Calculations on Hf0.5Zr0.5O2 with the monoclinic P21/c structure, Y acceptors on 6.25% of the cation sublattice, O-site vacancies (1.56%) providing charge compensation (Hf15Zr15Y2O63 SQS supercell, one configuration, matched to the polar phase's (001) plane at +2% biaxial strain, own lowest-energy orientation) with r2SCAN+rVV10 yield an effective coordination number of Y of 6.7, an average bond distance of Y to its bonded neighbors of 2.266 angstrom, an effective coordination number of Hf of 6.6, an average bond distance of Hf to its bonded neighbors of 2.122 angstrom, an effective coordination number of Zr of 6.6 and an average bond distance of Zr to its bonded neighbors of 2.136 angstrom.

With r2SCAN+rVV10, we obtain for antipolar orthorhombic (Pbca) ZrO2 with Y on 6.25% of the cation sites and compensating vacancies on 1.56% of the O sites (clamped to the polar phase's (111) plane at +3% biaxial strain, in its own lowest orientation, one quasi-random Zr30Y2O63 cell) an effective coordination number of Y of 6.4, an average bond distance of Y to its bonded neighbors of 2.292 angstrom, an effective coordination number of Zr of 6.6, an average bond distance of Zr to its bonded neighbors of 2.162 angstrom, an effective coordination number of O of 3.4 and an average bond distance of O to its bonded neighbors of 2.167 angstrom.

Calculations on P42/nmc-phase HfO2 whose cation sites are 6.25% Y and whose O sites are 1.56% vacant, the vacancies compensating the dopant (Hf30Y2O63 SQS supercell, one configuration, matched to the polar phase's (111) plane at -3% biaxial strain, own lowest-energy orientation) with r2SCAN+rVV10 (remark: the tetragonal cell is distorted, and is tetragonal only on average) yield an effective coordination number of Y of 7.2, an average bond distance of Y to its bonded neighbors of 2.303 angstrom, an effective coordination number of Hf of 6.3, an average bond distance of Hf to its bonded neighbors of 2.117 angstrom, an effective coordination number of O of 3.3 and an average bond distance of O to its bonded neighbors of 2.128 angstrom.

Calculations on polar Pca2₁ ZrO2 containing Y on 12.5% of cation sites together with compensating O-site vacancies on 3.12% of O sites (zero external stress, random alloy modelled by one Zr28Y4O62 SQS) with r2SCAN+rVV10 (remark: a more distorted form of the stress-free polar phase is lower) yield an effective coordination number of Y of 6.8, an average bond distance of Y to its bonded neighbors of 2.296 angstrom, an effective coordination number of Zr of 6.5, an average bond distance of Zr to its bonded neighbors of 2.137 angstrom, an effective coordination number of O of 3.3 and an average bond distance of O to its bonded neighbors of 2.149 angstrom.

Calculations on P21/c HfO2 co-doped with 3.12% Y and 3.12% Gd on the cation sublattice, charge-compensated by vacancies on 1.56% of O sites (zero external stress, random alloy modelled by one Hf30YGdO63 SQS) with r2SCAN+rVV10 yield an effective coordination number of Y of 6.7, an average bond distance of Y to its bonded neighbors of 2.249 angstrom, an effective coordination number of Hf of 6.6, an average bond distance of Hf to its bonded neighbors of 2.125 angstrom, an effective coordination number of Gd of 5.9 and an average bond distance of Gd to its bonded neighbors of 2.254 angstrom.

With r2SCAN+rVV10, we obtain for orthorhombic Pca2_1 HfO2 with Y and Si on 12.5% and 6.25% of the cation sites and compensating V_O on 3.12% of the O sites (zero external stress, random alloy modelled by one Hf26Y4Si2O62 SQS) (remark: the polar phase is strongly distorted) an effective coordination number of Y of 6.7, an average bond distance of Y to its bonded neighbors of 2.280 angstrom, an effective coordination number of Hf of 6.3, an average bond distance of Hf to its bonded neighbors of 2.115 angstrom, an effective coordination number of Si of 4.0 and an average bond distance of Si to its bonded neighbors of 1.664 angstrom.

Calculations on ZrO2, tetragonal, S.G. P42/nmc, cation sites 6.25% Y and 6.25% Nb (Zr28Y2Nb2O64 SQS supercell, one configuration, matched to the polar phase's (001) plane at 0% biaxial strain, own lowest-energy orientation) with r2SCAN+rVV10 yield an effective coordination number of Y of 7.6, an average bond distance of Y to its bonded neighbors of 2.306 angstrom, an effective coordination number of Zr of 6.4, an average bond distance of Zr to its bonded neighbors of 2.146 angstrom, an effective coordination number of Nb of 4.4 and an average bond distance of Nb to its bonded neighbors of 1.926 angstrom.